## rutile SnO2, Tc at the Sn position, charge +2, spin 1/2, about D2h symmetry, nucleus: O with 3 Sn at 2.05 to 2.07 Å, 3.62 Å from the atom with the most spin, mean of 4 alike
HSE06 results
principal ¹⁷O hyperfine value (smallest in size): -0.44 MHz
principal ¹⁷O hyperfine value (middle in size): -0.79 MHz
principal ¹⁷O hyperfine value (largest in size): -1.83 MHz
core-polarization part of the isotropic ¹⁷O hyperfine coupling: 0.06 MHz

## wurtzite ZnO (P63mc), Ag on Zn's site next to Mg on Zn's site, charge +1, spin 1, about C1 symmetry, nucleus: O with 1 Mg at 1.93 Å, 2 Zn at 1.98 to 2.00 Å and 1 Ag at 2.09 Å, 2.09 Å from the atom with the most spin
HSE06 results
principal ¹⁷O hyperfine value (smallest in size): -1.26 MHz
principal ¹⁷O hyperfine value (middle in size): 5.66 MHz
principal ¹⁷O hyperfine value (largest in size): -33.2 MHz
core-polarization part of the isotropic ¹⁷O hyperfine coupling: 12.6 MHz